DFT results

Within DFT-r2SCAN, Ge in the symmetric tilt Σ3(111)/[1-10] GB of fcc Rh (Rh substitutional site, 2.2 Å off the boundary plane, 1 solute/0.75 nm²) (remark: this method missed its lab check) is found to have a solute binding energy relative to a substitutional site in bulk Rh, negative if bound of -0.06 eV.

Within RPBE, tungsten at the coherent Rh(111)//Ru(0001) interphase boundary (solute coverage 1 atom per 0.75 nm², 1:1 coincidence cell, 0° rotation, Ru strained -0.6% and -0.6%) (remark: not checked against measurements; an idealized interface, with no sites tried inside the Ru) is found to have a segregation energy at the preferred site with respect to the substitutional position in bulk Rh (negative = exothermic) of 0.16 eV.